DFT results

LDA gives tetragonal CaNiCN (100) (#129) (slab thickness = 8.6 Å) a density of states within about 0.2 eV of the Fermi energy of 0.420 states/eV per atom.